DFT results

## AgAl$_{3}$(100) slab (P4/nmm), 7.2 Å thick film
HISS results
calculated bandgap: 0.0 eV

## Rb$_{2}$PdF$_{3}$Br(110) slab (Amm2), 9.0 Å thick film
HISS results
remark: doubtful: the cells may differ in a second way, such as a distortion that only some of them made, so their differences needn't come from the stated change
calculated bandgap: 4.0 eV

## Fe$_{2}$Ni$_{3}$Al$_{3}$ (Amm2)
LDA results
calculated bandgap: 0.0 eV

## ZrBrCl (R3m), sheet, 4 layers
rVV10 results
calculated bandgap: 0.0 eV